h-BN [P63/mmc], N on B's site next to O on N's site, at the measured lattice, charge -1, Cs symmetry, atom: the defect's O, with 2 B as neighbours by hybrid DFT (HSE06) → Einstein frequency along the stiffest axis (all other atoms fixed) 953 cm⁻¹
gaseous NiF(dmap), name: (1-dimethylamino-2-propoxo)fluoronickel by binary-encounter-Bethe (BEB) theory on G0W0 levels//ωB97X-D3(BJ) (remark: not checked against measurements) → rate coefficient for ionization by electron impact (Maxwell–Boltzmann distribution, k_BT_e = 2 eV) 3.5e-16 m³/s, rate coefficient for ionization by electron impact (Maxwell–Boltzmann distribution, k_BT_e = 3 eV) 3.1e-15 m³/s, rate coefficient for ionization by electron impact (Maxwell–Boltzmann distribution, k_BT_e = 5 eV) 2.2e-14 m³/s, rate coefficient for ionization by electron impact (Maxwell–Boltzmann distribution, k_BT_e = 10 eV) 1.3e-13 m³/s
porous organosilicate glass (SiCOH) with a CH3:Si ratio of 2:3 (Si27C18O45H54 model), reaction Si-O + H2S → Si-SH + H-O of one molecule with one Si-O bond, one representative site, d(Si–O) = 1.61 Å, ∠Si–O–Si = 149°, attacked Si bound to 4 O, leaving O to 2 Si by transition-state theory on r2SCAN+rVV10 (remark: not checked against measurements; the glass is a bond-switching model; may be several orders of magnitude too high; rough, as the saddle's unstable mode wasn't resolved; no tunnelling or back reaction) → base-10 logarithm of the unimolecular rate constant in s⁻¹ for reaction of the pre-reactive complex at 25 °C -26.9, base-10 logarithm of the per-bond reaction rate in s⁻¹ under equilibrium with the gas phase (p = 1 bar, T = 25 °C) -27.4
clean AlN(10-10), reaction GeH4(g) → GeH3* + H* (dissociative adsorption; GeH3 goes to the Al atom and H to the N atom) at two top atoms that face each other across a trough (bare Al and bare N), 1.23 nm² cell by rev-vdW-DF2//r2SCAN+rVV10 (remark: not checked against measurements) → pre-reaction adsorption energy, negative when bound -0.51 eV, energy of the product relative to the separated reactants -1.84 eV
Rh(cod)* + O* ⟶ Rh* + cyclo[CH(O)CH2CH2CHCHCH2CH2CH]* over rhodium(100), cod: 1,5-cyclooctadiene by optB88-vdW//rev-vdW-DF2 (remark: the same calculation in rev-vdW-DF2 missed its lab check; the saddle is only one stage's, and another may be higher; DFT didn't follow the whole path) → activation barrier with respect to the separately adsorbed reactants 1.98 eV
slab of Si(110) whose top-layer atoms are each capped with one H, etch step (*Si)(*SiH)SiBr2 + HBr(g) → (*SiH)SiBr3 + *SiH (HBr breaking the Si-Si back bond; once the site has reacted with 1 HBr), cell area 1.25 nm² by r2SCAN+rVV10 (remark: this method missed its lab check on barriers; a lower path may exist) → activation energy E_a with respect to the adsorbed reactant state 1.84 eV, TS energy relative to isolated reactants 1.57 eV, E_a (reverse) 3.75 eV
HF-treated TiO2 anatase (001) (bare before treatment, 10.9 HF/nm² adsorbed), reaction HF(g) → HF(surface, split or whole), 1.28 nm² supercell by r2SCAN+rVV10 (remark: not checked against measurements; a rebuilt layer, which a real surface needn't reach; the starting surface has a lower form) → average reaction energy from zero to this coverage -1.50 eV, average reaction energy from 7.0 per nm² to this coverage -1.09 eV
α-PbO2-structured TiO2 with 1 Ti replaced by Dy and 1 O replaced by F in a cell of 16 formula units, fully optimized lattice, most stable atomic arrangement found by DFT (LDA) (remark: the same calculation in r2SCAN+rVV10 missed its lab check; the rutile cell can't hold a distortion that may lower it; these methods wrongly put other TiO2 phases below rutile; the α-PbO2-type cell's phonons weren't tested) → relative energy (rutile = 0) -46.4 meV per formula unit